Calculated properties

[PBEsol] cubic InN, Si atom occupying a N lattice site, 1 in every 16 substituted: calculated HOMO-LUMO gap = 0.000 eV
[optB88-vdW] InSbTe3 (space group No. 160), neutral Sb self-interstitial, 35 atoms/cell: average DOS within approximately ±0.4 eV of the Fermi level = 0.327 states/eV per atom
[PBE] PtLi (space group No. 187): average DOS within approximately ±0.2 eV of the Fermi level = 0.314 states/eV per atom, average Fermi velocity = 8.582 10⁵ m/s
[LDA] ZnGaInO4(11-20) slab (space group No. 160), 8.2 Å thick film: surface energy γ = 1.32 J m-2
[PBEsol] Ta2S5(010) slab (space group No. 59), 14.6 Å thick film: mean nearest-neighbor separation = 2.267 angstrom, z_max − z_min of the slab's atomic positions = 13.15 angstrom, smallest interatomic separation = 2.166 angstrom
[SevenNet-0 (machine-learned potential)] ordered PbTe0.75Se0.25 (space group No. 47): GH = 20.75 GPa, Hill-averaged Young's modulus = 52.84 GPa, Hill-averaged Poisson ratio = 0.273, polycrystalline longitudinal elastic wave velocity vl = 2.909 km/s, vt (polycrystal) = 1.626 km/s, Debye temperature from elastic wave velocities = 166.1 K
[PBEsol] NiSi2 (space group Fm-3m): average DOS within approximately ±0.2 eV of the Fermi level = 0.295 states/eV per atom, average Fermi velocity = 6.633 10⁵ m/s
[PBE] lacunar spinel Ta4GaSe8, neutral Ta self-interstitial, 26 atoms/cell: average DOS within approximately ±0.4 eV of the Fermi level = 0.369 states/eV per atom